Simulation summary

We ran DFT-HSE06 on interstitial Ta (Ta_i) in β-silicon nitride (spin-1 center in the +1 charge state, symmetry close to S6) and found that its sum of N atomic spin populations is 0.37 electrons, its sum of Si atomic spin populations is 0.15 electrons and its sum of Ta atomic spin populations is 1.48 electrons. When a nitrogen–silicon divacancy (VN–VSi) in disilicon dinitride oxide (Si2N2O) [Cmc21, orthorhombic] (q = 0, S = 1/2, approximately C1 symmetry) is calculated with DD-PBE0 on HSE06 geometries, the sum of N atomic spin populations is 0.91 electrons, the sum of O atomic spin populations is 0.08 electrons and the sum of Si atomic spin populations is 0.01 electrons.